clean Co(0001) surface, reaction Mo(cht)(CO)3 → Mo(cht)(CO)2* + CO* (Mo(cht)(CO)3 = tricarbonyl(cycloheptatriene)molybdenum), 0.84 nm² supercell by r2SCAN+rVV10 (remark: this method missed its lab check on barriers) -> surface reaction barrier starting from the adsorbed state 0.16 eV, apparent barrier (transition state vs. separated reactants) -2.72 eV
Ru(0001), with a full layer of H in fcc hollows, reaction MoOCl4 → MoOCl3* + Cl*, 1.01 nm² cell by r2SCAN+rVV10 (remark: this method missed its lab check on barriers; crowded by its periodic images; the adsorbed molecule is an ion; the saddle may be that of another motion) -> surface reaction barrier starting from the adsorbed state 0.56 eV